Computed values

| Compound | Symmetry | experiment | Theory | Computed bandgap [eV] |
|---|---|---|---|---|
| Zn2SnGeN4 | P-42m | - | HSE06 | 1.8 |
| FeCrO4 | Cmcm | - | r2SCAN | 0.0 |
| RbVF6 | F-43m | - | r2SCAN+rVV10 | 3.7 |
| WMoF6 | P4/mmm | - | HSE06 | 3.0 |
| FeTi2O4 | C2/c | - | r2SCAN+U | 0.8 |
| HgSe | P3221 | HgSe (F-43m): band gap = 0.0 eV (zero-gap material) | PBE | 1.2 |
| HgZn2F6 | Pnnm | - | r2SCAN | 2.3 |
| Tl2Ca2SnS4 | P-3m1 | - | HSE06 | 1.4 |
| Tl3TaTe4 | I-43m | - | HSE06 with spin-orbit coupling | 1.6 |
| Sc3AlO3N2 | P3m1 | - | r2SCAN | 1.8 |
| SrPt | Fd-3m | - | r2SCAN | 0.0 |
| LiCuFe2Te4 | I-42m | - | r2SCAN | 0.5 |
| PtAlSi | Pnma | - | r2SCAN | 0.0 |
| Rb5Nb4VO15 | P1 | - | r2SCAN+rVV10 | 1.4 |
| Ba2Nb5O9 | P4/mmm | - | PBE | 0.0 |
| CsAgI2 | I4/mcm | - | HSE06 | 3.8 |
| NaLiB3O | I4/mmm | - | r2SCAN+rVV10 | 1.8 |
| LiGaGeSe4 | I-4 | - | r2SCAN+rVV10 | 2.2 |
| SiO2 | I-42d | SiO2 (phase not stated): band gap = 9.0 eV (300 K) | r2SCAN0 | 8.8 |
| K2LiRhCl6 | C2/m | - | HSE06 | 3.3 |
| PdSiBr7 | P-1 | - | HSE06 | 1.4 |
| GdAg4In2 | I4/mmm | - | r2SCAN | 0.0 |
| rhombohedral LaFeO3 | R-3c | - | r2SCAN | 1.7 |
| Rb2TcBr6 | Fm-3m | - | r2SCAN | 1.9 |